Task: estimate the PET-MAD-S 1.6 (machine-learned potential) result for LiC2N2Br (space group C2/m) (remark: without LO-TO splitting).
Answer: highest phonon wavenumber at q = 0 (without LO–TO splitting) 2209 cm^-1

Task: estimate the DFT-PBEsol result for BaPtAu4 (space group Cmmm) (P = 4 GPa) (remark: without LO-TO splitting).
Answer: highest phonon wavenumber at q = 0 (without LO–TO splitting) 193 cm^-1

Task: estimate the hybrid DFT (HSE06) result for HfTiNbN3 (space group I4mm) (remark: without LO-TO splitting).
Answer: highest phonon wavenumber at q = 0 (without LO–TO splitting) 687 cm^-1

Task: estimate the DFT-PBEsol result for BeMg3Se4 (space group I-42m) (constrained to the BeMg3S4 lattice) (remark: without LO-TO splitting).
Answer: highest phonon wavenumber at q = 0 (without LO–TO splitting) 573 cm^-1

Task: estimate the SevenNet-0 (machine-learned potential) result for LaMnSi (space group P4/nmm) (remark: without LO-TO splitting).
Answer: highest phonon wavenumber at q = 0 (without LO–TO splitting) 321 cm^-1

Task: estimate the DFT (r2SCAN) result for K2NiF4-type Rb2MgF4 (+3% uniaxial deformation along [100], cell otherwise fixed) (remark: without LO-TO splitting).
Answer: highest phonon wavenumber at q = 0 (without LO–TO splitting) 438 cm^-1

Task: estimate the DFT (r2SCAN) result for Sr6ZrO8 (space group Fm-3m) (P = 2 GPa) (remark: without LO-TO splitting).
Answer: highest phonon wavenumber at q = 0 (without LO–TO splitting) 577 cm^-1

Task: estimate the hybrid DFT (HSE06) result for Mo2TiSi3 (space group Amm2) (remark: without LO-TO splitting).
Answer: highest phonon wavenumber at q = 0 (without LO–TO splitting) 408 cm^-1

Task: estimate the DFT-PBEsol result for RbLiMg3O4 (space group Cm) (remark: without LO-TO splitting).
Answer: highest phonon wavenumber at q = 0 (without LO–TO splitting) 617 cm^-1

Q: What does DFT (r2SCAN) give for W3Al (space group Pm-3n) (remark: without LO-TO splitting)?
A: The highest phonon wavenumber at q = 0 (without LO–TO splitting) is 354 cm^-1.

Task: estimate the HSE03+SOC result for cubic antiperovskite Ca3AuN (remark: without LO-TO splitting).
Answer: highest phonon wavenumber at q = 0 (without LO–TO splitting) 327 cm^-1

Task: estimate the GFN1-xTB (tight binding) result for Al3P2As (space group Imm2) (remark: without LO-TO splitting).
Answer: highest phonon wavenumber at q = 0 (without LO–TO splitting) 402 cm^-1

Task: estimate the DFT (r2SCAN) result for KLu2FeO6 (space group R-3) (remark: without LO-TO splitting).
Answer: highest phonon wavenumber at q = 0 (without LO–TO splitting) 706 cm^-1

Q: What does PET-OMat-S (machine-learned potential) give for ordered TiRh2Si0.5Ge0.5 (space group Cmmm) (biaxially strained by +1.5% in the (001) plane, cell otherwise fixed) (remark: without LO-TO splitting)?
A: The highest phonon wavenumber at q = 0 (without LO–TO splitting) is 316 cm^-1.

Task: estimate the DFT-PBEsol result for Ca4RuN4 (space group P-1) (remark: without LO-TO splitting).
Answer: highest phonon wavenumber at q = 0 (without LO–TO splitting) 723 cm^-1

Q: What does DFT-PBEsol give for Sr2Ta2O7 (space group Cmcm) (+3.38% shear strain between [100] and [001]) (remark: without LO-TO splitting)?
A: The highest phonon wavenumber at q = 0 (without LO–TO splitting) is 865 cm^-1.

Q: What does DFT-PBEsol give for SnPbGe3Si3 (space group Pm) (remark: without LO-TO splitting)?
A: The highest phonon wavenumber at q = 0 (without LO–TO splitting) is 352 cm^-1.

Q: What does DFT (r2SCAN) give for Cs3Ag3As2 (space group R-3m) (remark: without LO-TO splitting)?
A: The highest phonon wavenumber at q = 0 (without LO–TO splitting) is 226 cm^-1.

Q: What does PBEsol+U give for Lu2B (space group Fm-3m) (remark: without LO-TO splitting)?
A: The highest phonon wavenumber at q = 0 (without LO–TO splitting) is 368 cm^-1.

Q: What does DFT (r2SCAN) give for ordered Ga0.5Al0.5O (space group R-3m) ([1-100] axis strained uniaxially by -2.4%) (remark: without LO-TO splitting)?
A: The highest phonon wavenumber at q = 0 (without LO–TO splitting) is 734 cm^-1.

Task: estimate the MACE-MPA-0 (machine-learned potential) result for YCuZnAl2 (space group I4mm) (remark: without LO-TO splitting).
Answer: highest phonon wavenumber at q = 0 (without LO–TO splitting) 282 cm^-1

Q: What does r2SCAN+D3(BJ) give for C4S6 (space group P21/c) (remark: without LO-TO splitting)?
A: The highest phonon wavenumber at q = 0 (without LO–TO splitting) is 1434 cm^-1.

Q: What does DFT (r2SCAN) give for SnSi2 (space group I-4m2) (at 6 GPa) (remark: without LO-TO splitting)?
A: The highest phonon wavenumber at q = 0 (without LO–TO splitting) is 481 cm^-1.

Q: What does BEEF-vdW give for CaZn (space group Pm-3m) (remark: without LO-TO splitting)?
A: The highest phonon wavenumber at q = 0 (without LO–TO splitting) is 151 cm^-1.